First-principles data

Calculations on Ga6InAlTe4Se4 (space group P1) with rev-vdW-DF2 yield a ΔH_mix relative to InGa3Te2Se2 (Cm) and AlGa3Te2Se2 (Cm) of -0.148 meV atom⁻¹.